Relaxed structures from a DFT study of Ga on Al's site near the interface of Al2O3 on GaN(0001)

They can include metastable forms and reference structures, such as a clean host or a free molecule. Learned potentials proposed many of the starting structures, and made any amorphous part.

A periodic cell (Al51Ga76H4N75O79, charge -1, net moment 1 μB), relaxed in r2SCAN:
285
Lattice="11.4785 0 0 -0.4415 11.47 0 -0.3313 -0.3754 23.6772" pbc="T T T"
N 7.855 5.495 0.032
N 0.791 10.084 0.029
N 8.735 2.457 0.106
N 2.521 4.004 0.069
N 10.948 4.785 0.12
N 6.535 0.172 0.226
N 0.332 1.687 0.182
N 4.745 6.262 0.169
N 1.68 7.06 0.247
N 6.958 8.553 0.15
N 3.903 9.362 0.189
N 10.038 7.834 0.292
N 9.151 10.891 0.28
Ga 5.153 1.482 0.67
Ga 2.154 2.193 0.697
Ga 7.348 3.737 0.675
Ga 4.306 4.464 0.749
Ga 2.54 10.625 0.744
Ga 10.471 3.007 0.768
Ga 1.221 5.241 0.798
Ga 9.57 6.003 0.803
Ga 6.552 6.749 0.775
Ga 3.476 7.571 0.821
Ga 0.338 8.355 0.832
Ga 5.665 9.829 0.829
Ga 10.964 11.337 0.794
Ga 8.294 0.733 0.85
Ga 8.679 9.086 0.887
N 5.18 1.444 2.657
N 2.107 2.203 2.666
N 10.496 2.973 2.716
N 7.389 3.731 2.67
N 4.302 4.49 2.708
N 1.223 5.264 2.738
N 9.605 6.016 2.749
N 6.526 6.789 2.731
N 2.535 10.623 2.705
N 10.949 11.376 2.734
N 8.282 0.694 2.774
N 3.433 7.564 2.754
N 0.349 8.331 2.764
N 8.717 9.094 2.807
N 5.644 9.857 2.762
Ga 3.427 0.938 3.341
Ga 5.634 3.215 3.333
Ga 6.502 0.188 3.369
Ga 0.349 1.699 3.357
Ga 8.72 2.487 3.37
Ga 2.544 3.976 3.359
Ga 10.937 4.75 3.385
Ga 7.834 5.499 3.363
Ga 4.757 6.272 3.358
Ga 1.668 7.045 3.392
Ga 10.053 7.804 3.39
Ga 6.95 8.57 3.408
Ga 3.864 9.359 3.373
Ga 0.791 10.114 3.4
Ga 9.174 10.888 3.399
N 6.512 0.183 5.318
N 3.42 0.936 5.301
N 0.342 1.693 5.314
N 8.733 2.47 5.326
N 5.638 3.223 5.293
N 2.537 3.983 5.317
N 10.937 4.749 5.337
N 7.841 5.516 5.314
N 4.754 6.289 5.311
N 1.659 7.043 5.338
N 10.056 7.808 5.339
N 6.959 8.589 5.348
N 3.862 9.357 5.324
N 0.778 10.107 5.343
N 9.177 10.884 5.345
Ga 4.311 4.498 5.928
Ga 11.385 -0.083 5.991
Ga 8.281 0.683 5.968
Ga 5.18 1.448 5.952
Ga 2.099 2.2 5.973
Ga 10.502 2.962 5.976
Ga 7.399 3.736 5.955
Ga 1.22 5.26 5.983
Ga 9.605 6.023 5.965
Ga 6.523 6.797 5.951
Ga 3.427 7.567 5.951
Ga 0.34 8.321 5.984
Ga 8.739 9.094 5.974
Ga 5.628 9.873 5.964
Ga 2.539 10.629 5.974
N -0.083 -0.095 7.946
N 8.282 0.674 7.924
N 5.168 1.453 7.901
N 2.09 2.199 7.936
N 10.509 2.953 7.937
N 7.403 3.739 7.908
N 4.312 4.512 7.875
N 9.6 6.022 7.917
N 6.532 6.821 7.897
N 3.42 7.576 7.901
N 0.342 8.315 7.938
N 8.756 9.097 7.925
N 5.625 9.889 7.913
N 2.525 10.629 7.925
N 1.212 5.262 7.955
Ga 8.731 2.456 8.546
Ga 5.626 3.233 8.517
Ga 2.566 3.98 8.536
Ga 4.761 6.303 8.49
Ga 6.97 8.623 8.518
Ga 3.857 9.365 8.54
Ga 6.502 0.209 8.569
Ga 3.417 0.93 8.582
Ga 0.339 1.67 8.623
Ga 10.902 4.747 8.571
Ga 7.831 5.53 8.55
Ga 1.671 7.057 8.572
Ga 10.06 7.795 8.574
Ga 0.781 10.085 8.612
Ga 9.187 10.886 8.579
N 4.775 6.327 10.416
N 6.473 0.266 10.527
N 3.393 0.921 10.542
N 8.736 2.462 10.488
N 5.623 3.251 10.454
N 2.601 3.977 10.498
N 7.799 5.537 10.514
N 10.064 7.767 10.528
N 6.981 8.679 10.454
N 3.849 9.378 10.482
N 9.21 10.899 10.529
N 0.332 1.635 10.62
N 10.874 4.745 10.55
N 1.693 7.031 10.561
N 0.791 10.02 10.58
Ga 1.223 5.215 10.996
Ga 10.475 2.934 11.148
Ga 7.388 3.724 11.056
Ga 4.371 4.565 11.072
Ga 6.503 6.881 11.068
Ga 3.482 7.593 11.086
Ga 8.771 9.122 11.082
Ga 5.621 9.934 11.074
Ga 8.274 0.679 11.182
Ga 5.118 1.529 11.196
Ga 2.108 2.212 11.17
Ga 9.533 6.029 11.222
Ga 2.528 10.606 11.206
Ga 0.333 8.235 11.251
Ga -0.515 11.274 11.305
H 8.312 0.638 12.718
O 1.123 5.016 12.83
O 6.56 7.416 12.835
O 7.318 3.359 12.888
O 4.802 4.8 12.917
O 3.874 7.528 12.893
O 9.073 9.002 12.92
O 5.311 10.028 12.89
O 4.699 1.989 12.993
O 1.842 2.427 13.006
O 10.413 3.006 13.1
O 8.992 6.189 13.064
O -0.25 10.707 13.11
O 2.542 10.813 13.088
O 0.214 7.834 13.163
Al 8.122 7.721 13.636
Al 5.618 3.335 13.766
Al 0.563 3.565 13.794
Al 5.278 8.417 13.809
Al 8.742 2.879 13.886
Al 4.052 6.084 13.908
Al 0.869 6.37 13.926
Al 4.132 10.926 13.972
Al 10.575 9.2 14.076
Al 1.138 11.1 14.315
Al 2.956 2.356 14.409
O 2.455 6.191 14.748
O 8.678 1.318 14.763
O -0.21 5.203 14.853
Ga 9.341 5.728 14.857
O 6.969 8.635 14.857
O 5.576 0.477 15.01
O 4.15 3.609 14.998
O 4.25 9.444 14.989
O 5.077 6.887 15.07
O 9.638 7.671 15.11
O 0.467 0.749 15.218
O 3.123 0.702 15.173
O 6.662 2.969 15.24
O 8.967 3.975 15.215
O 0.711 9.573 15.233
O 9.456 10.262 15.234
O 1.456 3.093 15.318
Al 10.188 0.515 15.383
Al 7.052 1.174 15.601
O 7.483 5.924 15.738
Al 7.973 9.651 15.943
Al 6.494 7.339 16.137
Al 7.44 4.209 16.326
Al 4.531 0.849 16.502
Al 2.461 6.517 16.482
Al 0.689 2.018 16.623
O 7.262 11.094 16.572
Al 4.319 3.956 16.729
Al -0.124 5.155 16.66
Al 4.09 9.184 16.679
O 10.363 1.536 16.809
O 0.753 6.654 16.816
O 2.641 8.22 16.854
Al 0.958 8.972 16.879
O 9.762 5.855 17.034
Al 9.595 7.627 17.031
O 7.957 8.291 17.094
O 6.168 1.45 17.218
O 3.816 2.355 17.284
O 5.895 4.491 17.394
O 3.194 5.213 17.407
O 5.34 8.074 17.365
O 10.739 8.907 17.45
O 0.116 3.638 17.497
O 4.002 10.773 17.477
O 8.508 3.833 17.794
Al 9.539 2.458 18.026
Al 7.148 0.36 18.088
O 1.526 1.403 18.129
O 1.544 9.821 18.453
O 8.507 1.18 18.747
Al 9.055 5.374 18.724
Al 3.289 2.306 18.973
O 9.679 7.251 19.06
Al 5.07 7.679 19.072
Al 10.26 9.3 19.135
Al 1.537 -0.044 19.182
Al 5.877 4.629 19.217
O 5.913 10.799 19.27
O -0.63 11.025 19.297
Al 0.321 3.49 19.373
O 2.147 3.678 19.37
Al 2.917 5.326 19.377
O 4.634 6.012 19.409
O 1.653 6.643 19.44
O 3.748 8.818 19.43
O 8.678 10.134 19.364
Al 4.101 10.655 19.377
O 10.571 2.216 19.473
O 10.705 4.973 19.464
O 3.394 0.589 19.602
Al 1.943 8.45 19.65
Al 9.874 0.51 19.681
O 4.801 3.256 19.68
O 7.522 5.213 19.712
Al -0.209 6.681 19.847
O 6.499 8.092 19.942
Al 7.116 9.682 19.873
O 0.117 8.511 20.095
O 1.58 -0.297 21.125
O 6.731 2.085 21.333
O 0.529 3.625 21.305
O 3.034 5.147 21.302
O 3.98 10.619 21.332
O 9.327 0.638 21.407
O 3.392 2.278 21.548
O 5.794 4.771 21.521
O 2.044 8.638 21.471
Al 5.232 2.929 21.557
O 8.957 3.858 21.574
O 10.783 6.322 21.577
O 7.238 9.759 21.64
Al 3.155 0.451 21.678
Al 7.593 5.131 21.658
O 8.015 6.919 21.729
O 4.827 7.638 21.739
O 10.016 9.264 21.733
Al 0.476 9.583 21.765
Al 8.342 2.136 21.901
Al 2.229 3.642 21.858
Al 10.603 4.518 21.919
Al 6.627 8.068 21.896
Al 4.47 5.894 21.991
Al 3.664 9 22.016
Al 9.619 7.53 22.147
Al 8.761 10.484 22.141
H -0.021 1.292 22.837
H 6.239 -0.235 22.882
H 1.348 6.713 22.904
N 3.086 0.506 23.645
N 5.255 2.863 23.637

A periodic cell (Al51Ga76H4N75O79), relaxed in r2SCAN:
285
Lattice="11.4785 0 0 -0.4415 11.47 0 -0.3313 -0.3754 23.6772" pbc="T T T"
N 7.848 5.498 0.041
N 0.784 10.087 0.036
N 8.729 2.46 0.113
N 2.515 4.008 0.075
N 10.941 4.787 0.123
N 6.529 0.175 0.232
N 0.326 1.69 0.189
N 4.737 6.265 0.176
N 6.952 8.556 0.155
N 3.895 9.365 0.192
N 1.674 7.064 0.254
N 10.031 7.836 0.298
N 9.144 10.893 0.284
Ga 5.147 1.484 0.672
Ga 2.149 2.197 0.698
Ga 7.342 3.739 0.676
Ga 2.534 10.628 0.744
Ga 10.465 3.011 0.769
Ga 4.3 4.468 0.751
Ga 1.213 5.244 0.798
Ga 9.564 6.005 0.803
Ga 6.545 6.752 0.776
Ga 3.47 7.575 0.821
Ga 0.331 8.358 0.833
Ga 5.658 9.831 0.828
Ga 10.957 11.339 0.795
Ga 8.289 0.735 0.851
Ga 8.672 9.089 0.888
N 5.175 1.446 2.663
N 2.103 2.206 2.67
N 10.493 2.976 2.72
N 7.385 3.733 2.675
N 4.297 4.493 2.713
N 1.218 5.267 2.741
N 6.521 6.791 2.734
N 2.531 10.626 2.708
N 10.945 11.379 2.737
N 8.278 0.697 2.777
N 9.602 6.018 2.753
N 3.427 7.567 2.757
N 0.344 8.334 2.768
N 8.713 9.097 2.81
N 5.639 9.86 2.764
Ga 3.422 0.94 3.341
Ga 5.63 3.218 3.332
Ga 6.498 0.19 3.367
Ga 0.345 1.701 3.356
Ga 8.717 2.489 3.369
Ga 2.539 3.979 3.358
Ga 10.933 4.753 3.384
Ga 7.83 5.502 3.361
Ga 4.753 6.276 3.357
Ga 1.663 7.047 3.391
Ga 10.048 7.807 3.388
Ga 6.946 8.573 3.405
Ga 3.859 9.362 3.371
Ga 0.786 10.116 3.399
Ga 9.17 10.89 3.397
N 6.509 0.187 5.316
N 3.415 0.94 5.301
N 0.339 1.696 5.314
N 8.731 2.474 5.325
N 5.634 3.227 5.292
N 2.532 3.986 5.318
N 10.934 4.752 5.338
N 7.839 5.519 5.312
N 4.75 6.293 5.31
N 1.655 7.045 5.339
N 10.053 7.811 5.338
N 6.957 8.592 5.347
N 3.858 9.36 5.322
N 0.775 10.11 5.342
N 9.176 10.887 5.344
Ga 5.177 1.451 5.948
Ga 4.307 4.502 5.925
Ga 6.52 6.8 5.947
Ga 3.424 7.57 5.949
Ga 11.383 -0.08 5.989
Ga 8.279 0.686 5.962
Ga 2.095 2.204 5.972
Ga 10.5 2.965 5.975
Ga 7.396 3.74 5.95
Ga 1.217 5.263 5.983
Ga 9.602 6.027 5.962
Ga 0.337 8.325 5.982
Ga 8.736 9.097 5.97
Ga 5.625 9.875 5.958
Ga 2.535 10.633 5.972
N -0.082 -0.091 7.944
N 8.284 0.676 7.915
N 5.167 1.455 7.895
N 2.088 2.203 7.933
N 10.51 2.955 7.935
N 7.404 3.742 7.9
N 4.309 4.515 7.869
N 9.599 6.026 7.912
N 6.531 6.822 7.891
N 3.419 7.578 7.897
N 0.341 8.318 7.934
N 8.756 9.1 7.919
N 5.624 9.889 7.905
N 2.524 10.633 7.921
N 1.211 5.264 7.953
Ga 8.73 2.459 8.541
Ga 5.626 3.236 8.508
Ga 2.566 3.983 8.536
Ga 7.83 5.532 8.546
Ga 4.76 6.305 8.486
Ga 6.969 8.625 8.512
Ga 3.856 9.369 8.536
Ga 6.503 0.21 8.557
Ga 3.416 0.934 8.58
Ga 0.339 1.673 8.625
Ga 10.899 4.751 8.567
Ga 1.67 7.061 8.569
Ga 10.059 7.798 8.57
Ga 0.782 10.088 8.61
Ga 9.187 10.889 8.574
N 5.624 3.257 10.438
N 4.774 6.327 10.41
N 6.982 8.68 10.445
N 6.48 0.262 10.507
N 3.393 0.928 10.536
N 8.736 2.465 10.479
N 2.597 3.981 10.495
N 10.872 4.75 10.542
N 7.799 5.54 10.505
N 10.064 7.771 10.521
N 3.848 9.383 10.475
N 9.212 10.902 10.521
N 0.336 1.642 10.62
N 1.691 7.036 10.553
N 0.791 10.025 10.575
Ga 1.221 5.222 10.994
Ga 10.472 2.938 11.145
Ga 7.387 3.728 11.051
Ga 4.371 4.564 11.068
Ga 6.503 6.882 11.065
Ga 3.482 7.597 11.079
Ga 8.77 9.126 11.078
Ga 5.623 9.935 11.066
Ga 8.274 0.682 11.175
Ga 5.132 1.526 11.176
Ga 2.115 2.217 11.185
Ga 9.531 6.034 11.217
Ga 0.332 8.241 11.247
Ga 2.53 10.613 11.204
Ga -0.515 11.278 11.302
H 8.313 0.641 12.709
O 1.109 5.03 12.823
O 6.562 7.419 12.828
O 7.318 3.372 12.879
O 4.783 4.787 12.913
O 3.873 7.528 12.882
O 9.073 9.006 12.912
O 5.313 10.032 12.879
O 4.758 1.947 12.962
O 1.84 2.449 13.019
O 10.401 3.016 13.087
O 8.997 6.194 13.053
O -0.251 10.718 13.102
O 2.54 10.825 13.083
O 0.215 7.844 13.153
Al 8.123 7.726 13.635
Al 5.608 3.314 13.755
Al 0.538 3.588 13.795
Al 5.276 8.421 13.805
Al 8.729 2.883 13.884
Al 4.048 6.086 13.9
Al 0.863 6.382 13.927
Al 4.138 10.938 13.954
Al 10.571 9.211 14.074
Al 1.134 11.111 14.319
Al 2.89 2.372 14.47
O 2.452 6.193 14.741
O 8.666 1.319 14.755
O -0.22 5.206 14.843
Ga 9.331 5.73 14.852
O 6.965 8.64 14.851
O 5.559 0.479 15.018
O 4.135 3.587 14.994
O 4.245 9.451 14.976
O 5.074 6.89 15.06
O 9.632 7.671 15.101
O 3.094 0.712 15.182
O 0.45 0.759 15.217
O 6.658 2.971 15.229
O 8.966 3.975 15.214
O 0.702 9.582 15.228
O 9.447 10.264 15.228
O 1.413 3.111 15.333
Al 10.171 0.517 15.386
Al 7.04 1.176 15.601
O 7.478 5.926 15.724
Al 7.963 9.656 15.943
Al 6.489 7.34 16.132
Al 7.435 4.211 16.32
Al 4.519 0.85 16.505
Al 2.454 6.52 16.478
Al 0.657 2.017 16.638
O 7.256 11.1 16.573
Al 4.313 3.956 16.725
Al -0.134 5.15 16.655
Al 4.083 9.188 16.666
O 10.34 1.532 16.818
O 0.746 6.647 16.805
O 2.631 8.226 16.845
Al 0.952 8.986 16.878
O 9.755 5.856 17.032
Al 9.59 7.627 17.026
O 7.951 8.29 17.088
O 6.157 1.455 17.218
O 3.801 2.359 17.284
O 5.888 4.496 17.385
O 3.188 5.213 17.402
O 5.33 8.076 17.358
O 10.734 8.908 17.447
O 0.093 3.639 17.508
O 3.989 10.773 17.475
O 8.494 3.837 17.794
Al 9.522 2.461 18.036
Al 7.135 0.365 18.09
O 1.511 1.406 18.134
O 1.536 9.825 18.456
Al 9.046 5.377 18.725
O 8.491 1.182 18.759
Al 3.278 2.31 18.973
O 9.671 7.252 19.06
Al 5.061 7.682 19.067
Al 10.251 9.302 19.132
Al 1.526 -0.04 19.187
Al 5.869 4.632 19.207
O 5.901 10.801 19.269
O -0.64 11.026 19.301
Al 0.308 3.49 19.38
O 2.137 3.681 19.376
Al 2.908 5.33 19.376
O 4.626 6.014 19.409
O 1.642 6.645 19.439
O 3.738 8.818 19.436
O 8.669 10.134 19.373
Al 4.089 10.656 19.375
O 10.557 2.217 19.481
O 10.689 4.973 19.481
O 3.383 0.594 19.606
Al 9.863 0.51 19.686
O 4.794 3.26 19.68
O 7.51 5.214 19.715
Al 1.932 8.451 19.652
Al -0.219 6.683 19.851
O 6.486 8.095 19.945
Al 7.104 9.687 19.876
O 0.106 8.515 20.099
O 1.571 -0.293 21.133
O 6.721 2.085 21.346
O 0.521 3.623 21.314
O 3.024 5.152 21.307
O 3.971 10.623 21.336
O 9.319 0.64 21.416
O 5.784 4.772 21.534
O 2.033 8.638 21.477
O 3.389 2.282 21.556
Al 5.224 2.934 21.556
O 8.946 3.861 21.582
O 10.778 6.327 21.585
O 7.227 9.761 21.646
Al 3.148 0.454 21.677
Al 7.582 5.133 21.657
O 8.006 6.92 21.735
O 4.819 7.64 21.749
O 10.009 9.266 21.746
Al 0.466 9.585 21.766
Al 8.335 2.137 21.904
Al 2.222 3.646 21.858
Al 10.594 4.521 21.915
Al 6.618 8.07 21.896
Al 4.461 5.897 21.994
Al 3.655 9.002 22.015
Al 8.752 10.484 22.143
Al 9.611 7.532 22.151
H -0.027 1.296 22.845
H 6.233 -0.231 22.888
H 1.341 6.717 22.911
N 5.248 2.865 23.65
N 3.08 0.511 23.652

A periodic cell (Al51Ga76H4N75O79), relaxed in HSE06:
285
Lattice="11.4785 0 0 -0.4415 11.47 0 -0.3313 -0.3754 23.6772" pbc="T T T"
N 7.854 5.496 0.046
N 0.789 10.085 0.04
N 8.737 2.457 0.12
N 2.521 4.005 0.076
N 10.949 4.784 0.126
N 6.534 0.172 0.238
N 0.332 1.688 0.196
N 4.742 6.265 0.177
N 6.957 8.555 0.159
N 3.901 9.364 0.191
N 1.679 7.062 0.26
N 10.038 7.833 0.298
N 9.151 10.891 0.283
Ga 5.153 1.482 0.675
Ga 2.155 2.195 0.701
Ga 7.348 3.737 0.677
Ga 2.54 10.626 0.743
Ga 10.472 3.009 0.773
Ga 4.305 4.468 0.752
Ga 1.221 5.242 0.8
Ga 9.572 6.003 0.803
Ga 6.55 6.751 0.776
Ga 3.475 7.574 0.823
Ga 0.336 8.356 0.836
Ga 5.663 9.829 0.83
Ga 10.962 11.337 0.798
Ga 8.296 0.731 0.854
Ga 8.679 9.086 0.886
N 5.181 1.444 2.665
N 2.11 2.204 2.673
N 10.499 2.975 2.724
N 7.392 3.731 2.676
N 4.303 4.492 2.714
N 1.225 5.265 2.743
N 6.527 6.79 2.734
N 2.537 10.625 2.708
N 10.951 11.377 2.74
N 8.285 0.694 2.779
N 9.609 6.017 2.753
N 3.434 7.566 2.759
N 0.35 8.333 2.77
N 8.719 9.095 2.809
N 5.644 9.858 2.766
Ga 3.429 0.939 3.342
Ga 5.636 3.218 3.332
Ga 6.504 0.189 3.368
Ga 0.351 1.7 3.358
Ga 8.723 2.487 3.369
Ga 2.545 3.978 3.36
Ga 10.939 4.752 3.385
Ga 7.837 5.501 3.36
Ga 4.759 6.275 3.357
Ga 1.669 7.046 3.392
Ga 10.054 7.806 3.388
Ga 6.953 8.571 3.405
Ga 3.865 9.36 3.373
Ga 0.793 10.115 3.4
Ga 9.177 10.887 3.398
N 6.516 0.185 5.317
N 3.422 0.938 5.302
N 0.346 1.695 5.315
N 8.738 2.473 5.325
N 5.64 3.226 5.292
N 2.538 3.985 5.319
N 10.941 4.751 5.339
N 7.846 5.519 5.311
N 4.756 6.292 5.311
N 1.662 7.044 5.34
N 10.06 7.811 5.338
N 6.963 8.591 5.346
N 3.864 9.359 5.324
N 0.782 10.109 5.343
N 9.183 10.886 5.345
Ga 5.184 1.45 5.948
Ga 7.403 3.739 5.948
Ga 4.314 4.501 5.925
Ga 6.527 6.798 5.946
Ga 3.43 7.569 5.949
Ga 11.39 -0.081 5.989
Ga 8.286 0.685 5.96
Ga 2.102 2.203 5.973
Ga 10.507 2.964 5.974
Ga 1.224 5.262 5.983
Ga 9.609 6.026 5.961
Ga 0.344 8.324 5.981
Ga 8.743 9.096 5.969
Ga 5.632 9.873 5.957
Ga 2.542 10.632 5.973
N -0.074 -0.091 7.945
N 8.292 0.676 7.913
N 5.174 1.454 7.895
N 2.096 2.203 7.934
N 10.519 2.955 7.934
N 7.41 3.742 7.896
N 4.314 4.514 7.869
N 9.606 6.025 7.911
N 6.537 6.82 7.89
N 3.426 7.577 7.899
N 0.349 8.318 7.933
N 8.763 9.099 7.918
N 5.631 9.888 7.903
N 2.531 10.632 7.921
N 1.218 5.263 7.954
Ga 8.737 2.461 8.534
Ga 5.633 3.237 8.504
Ga 2.572 3.982 8.537
Ga 7.837 5.532 8.543
Ga 4.767 6.303 8.486
Ga 6.976 8.623 8.509
Ga 3.863 9.368 8.535
Ga 6.511 0.208 8.553
Ga 3.422 0.934 8.58
Ga 0.347 1.673 8.625
Ga 10.906 4.75 8.566
Ga 1.676 7.06 8.568
Ga 10.066 7.798 8.567
Ga 0.789 10.087 8.61
Ga 9.195 10.888 8.571
N 5.631 3.258 10.433
N 4.782 6.324 10.41
N 6.99 8.679 10.441
N 6.489 0.258 10.502
N 3.399 0.93 10.535
N 8.743 2.471 10.47
N 2.603 3.982 10.497
N 10.879 4.751 10.54
N 7.805 5.54 10.501
N 10.073 7.771 10.518
N 3.854 9.382 10.474
N 9.221 10.901 10.518
N 0.343 1.643 10.623
N 1.699 7.034 10.552
N 0.801 10.023 10.575
Ga 7.392 3.728 11.049
Ga 1.226 5.222 10.996
Ga 10.476 2.939 11.143
Ga 4.378 4.562 11.069
Ga 6.512 6.883 11.06
Ga 3.491 7.594 11.075
Ga 8.778 9.124 11.074
Ga 5.63 9.933 11.062
Ga 8.285 0.687 11.159
Ga 5.145 1.525 11.166
Ga 2.122 2.219 11.191
Ga 9.536 6.035 11.212
Ga 0.34 8.239 11.246
Ga 2.538 10.616 11.205
Ga -0.506 11.276 11.298
H 8.337 0.671 12.7
O 1.102 5.031 12.825
O 6.574 7.422 12.822
O 4.789 1.933 12.947
O 7.321 3.376 12.876
O 4.774 4.775 12.921
O 3.885 7.521 12.876
O 9.085 9.004 12.908
O 5.318 10.022 12.876
O 1.848 2.458 13.029
O 10.4 3.017 13.084
O 9.003 6.199 13.05
O -0.238 10.714 13.099
O 2.549 10.829 13.087
O 0.225 7.842 13.155
Al 8.133 7.729 13.63
Al 5.607 3.3 13.753
Al 0.533 3.589 13.794
Al 5.286 8.413 13.802
Al 8.724 2.878 13.883
Al 4.054 6.087 13.899
Al 0.865 6.378 13.933
Al 4.149 10.925 13.95
Al 10.581 9.211 14.07
Al 1.137 11.111 14.321
Al 2.868 2.373 14.499
O 2.458 6.191 14.741
O 8.667 1.313 14.751
O -0.223 5.204 14.842
Ga 9.328 5.728 14.848
O 6.976 8.633 14.847
O 5.553 0.472 15.018
O 4.136 3.563 15.004
O 4.255 9.443 14.975
O 5.086 6.891 15.051
O 9.634 7.666 15.101
O 3.083 0.716 15.195
O 0.446 0.757 15.214
O 6.665 2.965 15.225
O 8.965 3.974 15.209
O 0.705 9.586 15.233
O 9.455 10.259 15.223
O 1.393 3.11 15.342
Al 10.169 0.512 15.383
Al 7.039 1.167 15.594
O 7.482 5.921 15.731
Al 7.977 9.646 15.936
Al 6.497 7.338 16.126
Al 7.442 4.205 16.321
Al 4.52 0.841 16.505
Al 2.453 6.505 16.483
Al 0.65 2.002 16.644
O 7.266 11.091 16.56
Al 4.324 3.941 16.733
Al -0.139 5.13 16.653
Al 4.084 9.175 16.663
O 10.341 1.514 16.819
O 0.753 6.611 16.813
O 2.625 8.217 16.84
Al 0.959 8.996 16.881
O 9.757 5.848 17.032
Al 9.597 7.618 17.025
O 7.96 8.287 17.083
O 6.164 1.437 17.21
O 3.811 2.347 17.298
O 5.897 4.48 17.391
O 3.203 5.206 17.404
O 5.332 8.065 17.356
O 0.073 3.62 17.514
O 10.744 8.895 17.451
O 3.991 10.76 17.473
O 8.504 3.828 17.793
Al 9.537 2.456 18.035
Al 7.147 0.352 18.078
O 1.506 1.4 18.139
O 1.538 9.822 18.46
Al 9.055 5.367 18.726
O 8.501 1.171 18.75
Al 3.288 2.309 18.986
O 9.68 7.241 19.056
Al 5.064 7.68 19.068
Al 10.26 9.294 19.135
Al 1.528 -0.044 19.193
Al 5.876 4.629 19.211
O 5.907 10.794 19.262
O -0.637 11.018 19.31
Al 0.31 3.48 19.384
O 2.14 3.676 19.378
Al 2.917 5.323 19.379
O 4.634 6.011 19.41
O 1.65 6.641 19.445
O 3.74 8.813 19.435
O 8.677 10.124 19.384
Al 4.091 10.649 19.369
O 10.559 2.208 19.488
O 10.696 4.965 19.483
O 3.385 0.588 19.606
Al 9.864 0.503 19.688
O 4.798 3.264 19.69
O 7.52 5.203 19.718
Al 1.934 8.446 19.655
Al -0.214 6.675 19.848
Al 7.107 9.686 19.882
O 6.484 8.099 19.95
O 0.111 8.507 20.103
O 1.577 -0.298 21.134
O 0.528 3.622 21.315
O 3.036 5.144 21.307
O 3.973 10.618 21.332
O 9.317 0.636 21.416
O 6.728 2.098 21.357
O 5.792 4.774 21.539
O 2.037 8.638 21.476
O 3.394 2.277 21.555
Al 5.231 2.94 21.565
O 8.954 3.859 21.593
O 10.778 6.322 21.583
O 7.234 9.756 21.649
Al 3.153 0.448 21.677
Al 7.59 5.128 21.661
O 8.009 6.917 21.738
O 4.823 7.638 21.753
O 10.018 9.261 21.75
Al 0.473 9.583 21.768
Al 8.34 2.138 21.913
Al 2.23 3.642 21.858
Al 10.601 4.519 21.918
Al 6.622 8.066 21.899
Al 4.468 5.895 21.995
Al 3.658 9 22.013
Al 8.759 10.478 22.141
Al 9.615 7.527 22.151
H 6.238 -0.236 22.897
H -0.022 1.294 22.855
H 1.345 6.716 22.919
N 3.086 0.509 23.654
N 5.252 2.864 23.657
